Calculated properties

- orthorhombic FeSe<sub>2</sub>: GW (G0W0 from PBEsol) calculated band gap 0.69 eV; vs measured: band gap 1.0 eV (orthorhombic)